CsPbH (P21/m) / r²SCAN (remark: without LO-TO splitting) / maximum zone-center phonon frequency (no LO-TO splitting): 1373 cm⁻¹
UNiSn5 (P4/mmm, no. 123) / PBEsol (remark: without LO-TO splitting) / maximum zone-center phonon frequency (no LO-TO splitting): 162 cm⁻¹